Calculated properties

* PtZn7 [Fm-3m], Ni substituting for Pt, 1 in 4: r2SCAN N(E) within ~0.4 eV of E_F 0.233 states/eV per atom
* Ba2Sr2Pd [P4/mmm], neutral interstitial hydrogen, 30-atom cell: BEEF-vdW N(E) within ~0.4 eV of E_F 0.824 states/eV per atom
* Fe5RhPt2 [I4/mmm], palladium at the rhodium position, 1 in 4: PBEsol N(E) within ~0.4 eV of E_F 1.145 states/eV per atom, spin polarization ratio near the Fermi energy -20.09 %, total spin moment per cell 57.36 Bohr magnetons, largest single-site spin moment (m_max) 2.758 Bohr magnetons
* Mg14YMn [P-6m2]: r2SCAN N(E) within ~0.4 eV of E_F 0.481 states/eV per atom, spin polarization ratio near the Fermi energy -11.25 %, largest single-site spin moment (m_max) 4.188 Bohr magnetons